gaseous i-C3F7I, name: heptafluoro-2-iodopropane
functional: binary-encounter-Bethe (BEB) theory on G0W0 levels//ωB97X-D3(BJ)
remark: not checked against measurements
incident electron energy at maximum ionization cross section: 100 eV

O vacancy in the interfacial region between an amorphous Al2O3 film and the ZnO(11-20) substrate, 5.3 Å into the amorphous Al2O3 from interface 1, total charge +2, reaction: H in the O vacancy + H on a nearby anion → the vacancy + H2
functional: HISS + transition-state theory with a kT/h prefactor
remark: one path at one site in one model; the reactants have a lower arrangement; not checked against measurements
log10(kf/s⁻¹) with zero-point energy correction at 125 °C: 10.0
log10(kf/s⁻¹) with zero-point energy correction at 400 °C: 11.4

NbAl3 in I4/mmm, Cu on Al's site, the lowest of the inequivalent sites, rich limits set by the pure elements or spontaneous vacancies, ignoring other compounds
functional: RPBE on r2SCAN geometries
remark: not checked against measurements
Cu impurity formation energy in the Nb-rich limit, referenced to bulk Cu: -0.04 eV
Cu impurity formation energy in the Al-rich limit, referenced to bulk Cu: 0.52 eV

clean anatase TiO2(101) surface, Al atom (bonded to 3 C, and to O of the surface) of intact adsorbed AlMe3, adsorption density 0.86 nm⁻²
functional: PBEsol ΔSCF on r2SCAN+rVV10 geometries
remark: its lab check passed, but had no case like this; its calibration, in a metal, may not carry over
Al 2p3/2 binding energy (referenced to the vacuum level of the adsorbate-free surface, calibrated to one measured line): 77.69 eV

hydrogen loss from adsorbed CH3CNCH3 (CH3CNCH3* → CH3CNCH2* + H*) on the Ni/Si-terminated NiSi(010) slab with bulk axes b < a < c
functional: harmonic transition-state theory on optB88-vdW//rev-vdW-DF2
remark: the same calculation in rev-vdW-DF2 missed its lab check on barriers
log10 k_fwd (s⁻¹) at 200 °C: 3.6
log10 k_fwd (s⁻¹) at 300 °C: 5.0
log10 k_fwd (s⁻¹) at 400 °C: 6.1
log10 kb (s⁻¹ per site, unit coverages) at 300 °C: 6.8

bond-breaking attack by aqueous F⁻ on the Si–O bond of the Hf-silicate model cluster Si(OH)3–OHf(OH)3, with 3 extra explicit water molecules and 1 M etchant, via an associative route
functional: ωB97M-V/C-PCM//B3LYP-D4
remark: this method missed its lab check; the metal has fewer neighbors than in many solids, so may react far more easily than its film; the metal may hold too few waters; forms with a further bridge, which can be much lower, were left out
effective activation Gibbs energy at 25 °C (maximum rise above the lowest preceding minimum, reactants included): 64.9 kJ mol⁻¹
log10 k (Eyring, per bond, k in s⁻¹, 25 °C, 1 M etchant): 1.4

β-Si3N4(0001) with 6.0 NH2 and 6.0 NH per nm², band of the bend of NH bonded to two Si (mixed with the wag of NH2 bonded to Si; torsion of NH2 bonded to Si; the lower in wavenumber of 2 such; one mode per cell) at the reacting site after the step Mo(CO)6 → Mo(CO)5* + CO, 1.5 nm² cell
functional: DFT-PBEsol
remark: not checked against measurements; the product may have lower forms; less sure, as it couples to atoms that were held
integrated IR absorption intensity per cell, polarised along the surface normal: 2.4 km/mol

the gas-phase ligand exchange NbH3Cp2 + AlH3 → NbH4Cp + AlH2Cp
functional: r2SCAN-D4//ωB97X-D3(BJ)
remark: not checked against measurements
enthalpy of the singlet transition state for step 1 of 2 relative to the separated reactants at 298 K: 58.1 kJ mol⁻¹